We ran r2SCAN on NdYbS₃ [No. 63] (at 600 K) and found that its frequency ω at which the normalized cumulative κ_L reaches 50% is 49 cm^-1 and its frequency ω at which the normalized cumulative κ_L reaches 90% is 130 cm^-1.
When electrons in Re4Si7 [Cm] is calculated with r2SCAN+SOC (remark: The undoped crystal's own electrons and holes change the coefficient by 10 μV/K or more up to 10²⁰ per cm³ at 300 K, up to 10²⁰ at 600 K and up to 10²⁰ at 900 K, and the second set's often at heavier doping and lower temperature too. Those values, of which some even have their sign reversed, hang on the overlap, and on giving electrons and holes the same relaxation time. HSE06 gives these bands a gap of 0.25 eV), the S (300 K, doping 1e+18 cm⁻³) is 23 uV/K, the S (300 K, doping 1e+19 cm⁻³) is 0 uV/K, the S (300 K, doping 1e+20 cm⁻³) is -95 uV/K and the S (300 K, doping 1e+21 cm⁻³) is -30 uV/K.
We ran r2SCAN+SOC on n-type carriers in B20 PdAl (remark: The undoped crystal's own electrons and holes change the coefficient by 10 μV/K or more up to 10²¹ per cm³ at 300 K, up to 10²¹ at 600 K and up to 10²¹ at 900 K, and the second set's often at heavier doping and lower temperature too. Those values, of which some even have their sign reversed, hang on the overlap, and on giving electrons and holes the same relaxation time. HSE06 gives these bands no gap) and found that its S (300 K, doping 1e+18 cm⁻³) is 13 uV/K, its S (300 K, doping 1e+19 cm⁻³) is 13 uV/K, its S (300 K, doping 1e+20 cm⁻³) is 13 uV/K and its S (300 K, doping 1e+21 cm⁻³) is 11 uV/K.
When RuO(PO₄) [No. 15] is calculated with r2SCAN, the volume is 11.7 Å3/atom.